{"formula": "Sr2MnO3F (100)", "sg": "P4/nmm", "case": "t_film = 7.6 Å", "xc": "DFT (PBEsol)", "remark": "not the ground state", "maximum local spin moment [Bohr magnetons]": 3.133}
{"formula": "alpha-BaCu2Se2 (010)", "case": "t_film = 8.3 Å", "xc": "HISS", "electron affinity χ [eV]": 2.4}